Calculated properties

- ordered NbSi0.75Ge0.25Se [No. 121]: rVV10 lowest optical phonon at the zone centre (negative if imaginary) 85.29 cm⁻¹
- YGe3 [No. 63], under biaxial strain of +2.4% in the (010) plane: HSE06 density of states within about 0.2 eV of the Fermi level 0.287 states/eV per atom, energy relative to the unstrained cell 12.16 meV/atom, mean in-plane stress, positive in tension 3.730 GPa